Task: estimate the PBEsol result for CdS [No. 186] (WZ, (0001)[11̄00] shear loading, other σ_ij = 0).
Answer: true shear stress (at 1.4% shear strain) 0.21 GPa, true shear stress (at 3.5% shear strain) 0.53 GPa, true shear stress (at 7% shear strain) 1.03 GPa, true shear stress (at 10.5% shear strain) 1.51 GPa, true shear stress (at 14% shear strain) 1.92 GPa and true shear stress (at 17.5% shear strain) 2.27 GPa

Task: estimate the r2SCAN on HSE06 geometries result for a vacancy–fluorine defect pair (V_Y–F_O) in C-type Y₂O₃ (charge -1, spin 1/2, on the Y site with 6 O at a mean 2.28 Å, about C1 symmetry, nucleus: O with 3 Y at 2.28 to 2.40 Å, with the most spin) (remark: this charge is never the stable one).
Answer: quadrupole coupling eQVzz/h of ¹⁷O -14.2 MHz and net spin on the atom (in its Voronoi cell) 0.788 electrons

Task: estimate the RPBE result for Nb diffusion along the (112̄2)[11̄00] symmetric tilt grain boundary in hcp Ru (remark: the same calculation in r2SCAN missed its lab check).
Answer: segregation energy from its most stable site in bulk Ru (negative if bound) -0.32 eV

Q: What does r2SCAN on r2SCAN+rVV10 geometries give for an unsupported (001) nanosheet comprising 6 cationic layers of m-Hf₀.₅Zr₀.₅O₂ (P21/c) (Hf and Zr in alternate planes, 2×1 cell, bare, doped with 1 Si for Hf per 53 Å² cell, dopants in the middle layers) (remark: not checked against measurements)?
A: The solution energy (taking up α-cristobalite and giving off monoclinic HfO2) is 1.230 eV per Si.